Computed values

Task: estimate the DFT-r2SCAN result for 2H-SnS<sub>2</sub> (remark: doubtful: it includes the strain energy of another functional's geometry).
Answer: energy of formation -0.5 eV/atom
In the lab, SnS2 (P-3m1) shows a formation enthalpy of -153.6 kJ/mol (hexagonal, 298.15 K).

Q: What does MACE-MPA-0 (machine-learned potential) give for antiperovskite La<sub>3</sub>AlN (Pm-3m, #221)?
A: The energy of formation is -0.8 eV/atom.

Q: What does DFT-PBE give for MoSnTe<sub>4</sub> (P3m1, #156) (remark: doubtful: it includes the strain energy of another functional's geometry)?
A: The energy of formation is 0.0 eV/atom.

Q: What does RPBE give for YSc2In2N5 (R3m) (remark: doubtful: it includes the strain energy of another functional's geometry)?
A: The energy of formation is -0.8 eV/atom.

Task: estimate the DFT-PBEsol result for KLiTa2O6 (R32).
Answer: energy of formation -2.7 eV/atom

Q: What does DFT-PBEsol give for Fe<sub>3</sub>Co<sub>2</sub>Ni<sub>7</sub> (Amm2, #38)?
A: The energy of formation is -0.1 eV/atom.

Task: estimate the PBE+U result for Ca2MnGeO5 (Cm).
Answer: energy of formation -2.7 eV/atom

Task: estimate the PET-OMat-S (machine-learned potential) result for Ti<sub>6</sub>GaPb (P-6m2, #187).
Answer: energy of formation -0.2 eV/atom

Q: What does revPBE+D3(BJ) give for Rb5AuSe3 (P-62m) (remark: doubtful: it includes the strain energy of another functional's geometry)?
A: The energy of formation is -0.8 eV/atom.

Q: What does DFT-PBE give for NbCrPb (P-62m) (remark: doubtful: it includes the strain energy of another functional's geometry)?
A: The energy of formation is 0.6 eV/atom.

Task: estimate the DFT-r2SCAN result for InAl3O6 (Cm) (remark: doubtful: it includes the strain energy of another functional's geometry).
Answer: energy of formation -2.8 eV/atom

Task: estimate the SevenNet-0 (machine-learned potential) result for Al2S2Te (I41md).
Answer: energy of formation -0.9 eV/atom

Q: What does DFT (LDA) give for InGa3AlSb5 (R3m) (remark: doubtful: it includes the strain energy of another functional's geometry)?
A: The energy of formation is -0.1 eV/atom.

Q: What does TPSS give for SnNbS<sub>2</sub>Se<sub>2</sub> (P3m1, #156) (remark: doubtful: it includes the strain energy of another functional's geometry)?
A: The energy of formation is -0.5 eV/atom.

Task: estimate the MACE-MPA-0 (machine-learned potential) result for Sc2O3 (R3m).
Answer: energy of formation -3.6 eV/atom
In the lab, Sc2O3 (Ia-3) shows a formation enthalpy of -1908.7 kJ/mol (298 K).

Q: What does DFT-PBEsol give for VMoTe<sub>2</sub> (P-3m1, #164) (remark: doubtful: it includes the strain energy of another functional's geometry)?
A: The energy of formation is 0.0 eV/atom.